Simulation summary

At the DFT (r2SCAN) level, an O atom (bonded to 2 Ga and 1 Zn; 3.38 Å from the defect) at an O vacancy holding one H (charge +1; as H on metal; the missing O was bonded to 1 Ga and 3 Zn; nearest metals Ga at 1.9 Å, Zn at 2.1 Å, Zn at 2.7 Å, Zn at 3.3 Å and Zn at 3.4 Å) in a-InGaZnO$_4$ at a low density of 5.53 g/cm³ (remark: not checked against measurements; a learned potential made the glass; without the cell's charged background, about 0.2 eV higher per unit of positive charge; with the core hole its sign may differ) shows an initial-state contribution to the O 1s binding energy shift from the average over O atoms in the defect-free film of 0.27 eV and an initial-state chemical shift of the O 1s XPS binding energy from the same atom's defect-free value of 0.14 eV.